[Stillinger-Weber (force field)] CdHg2S3 (Cc) (remark: without LO-TO splitting): highest phonon wavenumber at q = 0 (without LO–TO splitting) = 362 1/cm
[MACE-MPA-0 (machine-learned potential)] Ca4Ag2Ga (R-3m) (remark: without LO-TO splitting): highest phonon wavenumber at q = 0 (without LO–TO splitting) = 170 1/cm
[PBEsol] ordered Cd0.2Zn0.8Se0.8Te0.2 (R3m) (remark: without LO-TO splitting): highest phonon wavenumber at q = 0 (without LO–TO splitting) = 229 1/cm
[PBEsol] CrAs2 (Cmc21) (remark: without LO-TO splitting): highest phonon wavenumber at q = 0 (without LO–TO splitting) = 299 1/cm
[PET-MAD-S 1.6 (machine-learned potential)] ScHfP2 (R-3m) (remark: without LO-TO splitting): highest phonon wavenumber at q = 0 (without LO–TO splitting) = 351 1/cm
[PBEsol] Ni7GaAs2 (I4/mmm) (remark: without LO-TO splitting): highest phonon wavenumber at q = 0 (without LO–TO splitting) = 298 1/cm
[PBEsol] Mg5Pt6Al (Immm) (remark: without LO-TO splitting): highest phonon wavenumber at q = 0 (without LO–TO splitting) = 349 1/cm
[PET-MAD-S 1.6 (machine-learned potential)] TiNb3C2As2 (P3m1) (remark: without LO-TO splitting): highest phonon wavenumber at q = 0 (without LO–TO splitting) = 546 1/cm
[PET-MAD-S 1.6 (machine-learned potential)] Ag2HgSiS3Te (Cm) (remark: without LO-TO splitting): highest phonon wavenumber at q = 0 (without LO–TO splitting) = 487 1/cm
[MACE-MPA-0 (machine-learned potential)] Fe2AgAl3 (P4/mmm) (remark: without LO-TO splitting): highest phonon wavenumber at q = 0 (without LO–TO splitting) = 308 1/cm
[SevenNet-0 (machine-learned potential)] CoGaGe (P4/nmm) (remark: without LO-TO splitting): highest phonon wavenumber at q = 0 (without LO–TO splitting) = 245 1/cm
[PET-OMat-S (machine-learned potential)] FeRhNi2 (I4/mmm) (remark: without LO-TO splitting): highest phonon wavenumber at q = 0 (without LO–TO splitting) = 249 1/cm
[PBEsol] TiAl12 (Im-3) (remark: without LO-TO splitting): highest phonon wavenumber at q = 0 (without LO–TO splitting) = 323 1/cm
[PBEsol] ordered Rb0.5K0.5SbS2 (C2) (remark: without LO-TO splitting): highest phonon wavenumber at q = 0 (without LO–TO splitting) = 327 1/cm
[PET-MAD-S 1.6 (machine-learned potential)] ScZr2Zn3 (P4/mmm) (remark: without LO-TO splitting): highest phonon wavenumber at q = 0 (without LO–TO splitting) = 207 1/cm
[PBEsol] WMo2CrN4 (P-6m2) (remark: without LO-TO splitting): highest phonon wavenumber at q = 0 (without LO–TO splitting) = 648 1/cm
[PBEsol] BaHAt (P4/nmm) (remark: without LO-TO splitting): highest phonon wavenumber at q = 0 (without LO–TO splitting) = 773 1/cm
[PET-MAD-S 1.6 (machine-learned potential)] Tl2PtCl4Br2 (I4/mmm) (remark: without LO-TO splitting): highest phonon wavenumber at q = 0 (without LO–TO splitting) = 317 1/cm
[PBEsol] Zr3S (I-4) (remark: without LO-TO splitting): highest phonon wavenumber at q = 0 (without LO–TO splitting) = 304 1/cm
[PET-OMAD-S+D3(BJ) (machine-learned potential)] diindium pentatelluride (C2/m) (remark: without LO-TO splitting): highest phonon wavenumber at q = 0 (without LO–TO splitting) = 199 1/cm
[PET-OMAD-S (machine-learned potential)] SrGe2 (R-3m) (remark: without LO-TO splitting): highest phonon wavenumber at q = 0 (without LO–TO splitting) = 237 1/cm
[MEAM (force field)] TiV2 (I4/mmm) (remark: doubtful: it relaxed to a cell whose proportions differ from the given one's by over 8%; without LO-TO splitting): highest phonon wavenumber at q = 0 (without LO–TO splitting) = 322 1/cm
[PET-MAD-S 1.6 (machine-learned potential)] ScNbC2 (P63/mmc) (remark: without LO-TO splitting): highest phonon wavenumber at q = 0 (without LO–TO splitting) = 626 1/cm
[PBEsol] NbCo4Al5 (P4/mmm) (remark: without LO-TO splitting): highest phonon wavenumber at q = 0 (without LO–TO splitting) = 413 1/cm
[PET-OMat-S (machine-learned potential)] ZnAl3 (C2/m) (remark: without LO-TO splitting): highest phonon wavenumber at q = 0 (without LO–TO splitting) = 301 1/cm
[PET-MAD-S 1.6 (machine-learned potential)] TaVB3 (Cmcm) (remark: without LO-TO splitting): highest phonon wavenumber at q = 0 (without LO–TO splitting) = 828 1/cm
[PET-OMat-S+D3(BJ) (machine-learned potential)] NaTaBr6 (C2/m) (remark: without LO-TO splitting): highest phonon wavenumber at q = 0 (without LO–TO splitting) = 223 1/cm
[PET-OMAD-S (machine-learned potential)] In3P2As (C2) (remark: without LO-TO splitting): highest phonon wavenumber at q = 0 (without LO–TO splitting) = 328 1/cm
[PET-OMat-S (machine-learned potential)] CaAu2Al (Pnma) (remark: without LO-TO splitting): highest phonon wavenumber at q = 0 (without LO–TO splitting) = 286 1/cm
[SevenNet-0 (machine-learned potential)] Mn2GeSe4 (I-42m) (remark: not the ground state; without LO-TO splitting): highest phonon wavenumber at q = 0 (without LO–TO splitting) = 239 1/cm
[MACE-MPA-0 (machine-learned potential)] Hf2TiNbN4 (R3m) (remark: without LO-TO splitting): highest phonon wavenumber at q = 0 (without LO–TO splitting) = 499 1/cm
[EAM (force field)] NiCuAl3 (R3m) (remark: doubtful: it relaxed to a cell whose proportions differ from the given one's by over 8%; without LO-TO splitting): highest phonon wavenumber at q = 0 (without LO–TO splitting) = 290 1/cm